DFT results

At the r2SCAN ΔSCF on r2SCAN+rVV10 geometries level, a surface Ga atom (bonded to 3 O, and to N of the adsorbate; 1.8 Å below the adsorbate-free surface's top heavy atom) beside reacted Ta(NMe2)5 (split into C8H24N4Ta (on Ga and O) and C2H6N (on Ga)) on clean a-InGaZnO4 slab (coverage 0.86 × 10¹⁴ cm⁻²) (remark: its lab check passed, but had no case like this; one small patch, and a learned potential made the glass; other products may be lower) shows a core-level Ga 2p3/2 binding-energy shift (relative to the substrate's own line) of -0.29 eV, an initial-state part of the Ga 2p3/2 shift (relative to the substrate's own line) of -0.30 eV and a final-state (screening) part of the Ga 2p3/2 shift (relative to the substrate's own line) of 0.01 eV.